According to the study of a defect in DD-RSH-CAM (on r2SCAN's structures), a H interstitial (H_i) in Rb4TiO4 (space group P-1) has a defect's donor level by DD-RSH-CAM, below the conduction-band bottom of 1.78 eV, a defect's acceptor level by DD-RSH-CAM, above the valence-band top of 4.69 eV and a defect's deepest level by DD-RSH-CAM, from the nearer band edge of 1.78 eV.
According to the study of a defect in DD-RSH-CAM (on r2SCAN+rVV10's structures), a H interstitial (H_i) in Sr2P2Se6 (space group P21/c) has a defect's donor level by DD-RSH-CAM, below the conduction-band bottom of 1.67 eV, a defect's acceptor level by DD-RSH-CAM, above the valence-band top of 1.99 eV and a defect's deepest level by DD-RSH-CAM, from the nearer band edge of 1.67 eV.